With GGA-PBEsol, we obtain for WSi in P4/nmm (compare: mixture) a volume in PBEsol of 13.90 Å³ per atom and a formation energy in PBEsol of -0.339 eV per atom.